Calculated properties

Compound, Space group, Case, Functional, Result
hexagonal BiAuSr, #187, -, MS-PBEl, formation energy -0.77 eV/atom
Pb2Mg6Se4Te3S, Fmm2, -, DFT-HSE06, volume 31.3 Å3/atom
orthorhombic Ni₂RhCr, #22, under biaxial strain of -2.4% in the (001) plane, MACE-MPA-0 (machine-learned potential), volume 11.7 Å3/atom
rhombohedral AuCu₂Fe, #166, -, DFT-PBEsol, magnetic moment per atom 0.67 Bohr magnetons per atom